Ti4Mo3Pt [Pmmm]; BEEF-vdW (remark: doubtful: it includes the strain energy of another functional's geometry); formation energy from the elements: -0.33 eV per atom
tetragonal ZrRh2Ni [P4/mmm]; r²SCAN+rVV10; formation energy from the elements: -0.64 eV per atom